Simulation summary

When the magnesium-fluorine pair (Mg<sub>Hf</sub>–F<sub>O</sub>) in monoclinic ordered Hf<sub>0.5</sub>Zr<sub>0.5</sub>O<sub>2</sub> in Pc, no. 7 (alloy in an ordered configuration) is calculated with r2SCAN (remark: the host may rearrange around F_O–Mg_Hf(+1)), the metastable (1+/0) defect level above the top of the valence band is 0.68 eV.
We ran r2SCAN on C on N's site next to interstitial Ga in wurtzite GaN in P63mc and found that its metastable (2+/1+) defect level above the top of the valence band is 1.84 eV and its metastable (1+/0) defect level above the top of the valence band is 1.92 eV.